Compound  Symmetry  Method  Remark  Formation energy [eV/atom]
Ti4CuGa  I422  TPSS  doubtful: it includes the strain energy of another functional's geometry  -0.16
ScHfO₂  P6₃/mmc  PBEsol  -  -2.62
Pb₃S₂Se  Cmcm  SevenNet-l3i5 (machine-learned potential)  doubtful: it relaxed to a cell whose proportions differ from the given one's by over 8%  -0.48
LuBiO3  R3c  rVV10  -  -2.56
AgSnSb  F-43m  r2SCAN  -  0.12
CuPdAs  P4/nmm  HSE06  -  -0.24
TaNb₂RuN₄  Pmm2  r2SCAN+SOC  -  -0.84
Zr₂WAu  Fm-3m  HSE06  -  -0.09